DFT results

Formula; Case; Functional; Remark; Result
monoclinic zirconium(IV) oxide; substitutional tellurium impurity at the oxygen site, ground-state structure at each charge state q; DD-r2SCAN; not checked against measurements; "lowest eigenvalue of the elastic dipole tensor in charge state 0 (positive for lattice expansion) 4.6 eV; median of the three elastic dipole tensor eigenvalues for the defect with charge 0 (positive when the crystal tends to expand) 17.9 eV; elastic dipole tensor, max. principal value (q = 0, > 0 for expansion) 40.2 eV"
gaseous ZrMe2; -; PBE0-D3(BJ); a ground state's spin is unsure; "electric dipole moment 0.64 D; HOMO energy level -4.67 eV; theoretical E_gap (HOMO-LUMO) 3.19 eV; zero-point energy (ZPE) 173.1 kJ/mol; standard molar entropy at 298 K 328 J/(mol K); wavenumber of the strongest IR-active mode in the harmonic approximation 514 cm-1"
CCCHCC* → CCHCC* + C* on Ru(10-11); -; harmonic transition-state theory on r2SCAN+rVV10//rev-vdW-DF2; the same calculation in rev-vdW-DF2 missed its lab check on barriers; "log10(k_f/s⁻¹) at 200 °C 4.0; log10(k_f/s⁻¹) at 300 °C 5.6; log10(k_f/s⁻¹) at 400 °C 6.7; lg(k_rev/s⁻¹) at 300 °C, site-normalised, unit coverages -2.0"
bare α-Al2O3(0001); "C atom (bonded to H and 2 C; one of 5 alike) of intact adsorbed benzene, coverage 0.73 per nm²"; HSE06 ΔSCF on r2SCAN+rVV10 geometries; not checked against measurements; core-level C 1s binding-energy shift (relative to C bonded to H and 2 C in gaseous C6H6) 0.12 eV